| Compound | Symmetry | System | Method | Electronic density of states near the Fermi level (within about 0.4 eV) [states/eV per atom] |
|---|---|---|---|---|
| Bi3Se4 | R-3m | S substituting for Se (6-fold site), 1 in 16 | rVV10 | 0.403 |
| orthorhombic Ce2Si7 | Cmmm | - | HSEsol | 0.552 |
| trigonal AlGa5N3As3 | P3m1 | - | r²SCAN | 0.076 |
| hexagonal CrSc6Te2 | P-62m | - | r²SCAN | 0.727 |